Task: estimate the r2SCAN meta-GGA result for Co4Al5Si [C2/m].
Answer: ΔEf -0.4 eV per atom